Calculated properties

| crystal | space group | case | theory | calculated VBM–CBM gap [eV] |
|---|---|---|---|---|
| monoclinic Be2HgZn3S6(100) slab | C2 | 5.6 Å film | HSE06 | 3.26 |